formula  space group  functional  free-carrier plasma frequency ωp [eV]
Ti2NbRe  Fm-3m  r2SCAN, from the optical spectrum  5.33